Pt/WC(0001) (W-terminated, clean), single adatom; transition-state theory on r²SCAN+rVV10 (remark: this method missed its lab check on barriers); hop frequency per pathway in the easiest direction at 25 °C: 2.4 s⁻¹; hop frequency per pathway in the easiest direction at 100 °C: 620 s⁻¹; hop frequency per pathway in the easiest direction at 250 °C: 340000 s⁻¹; hop frequency per pathway in the easiest direction at 400 °C: 1.1e+07 s⁻¹
a single Pt adatom on monolayer h-BN; transition-state theory on rev-vdW-DF2 with r²SCAN+rVV10's prefactor (remark: the same calculation in r2SCAN+rVV10 missed its lab check on barriers); hop frequency per pathway in the easiest direction at 25 °C: 0.94 s⁻¹; hop frequency per pathway in the easiest direction at 100 °C: 270 s⁻¹; hop frequency per pathway in the easiest direction at 250 °C: 170000 s⁻¹; hop frequency per pathway in the easiest direction at 400 °C: 6.3e+06 s⁻¹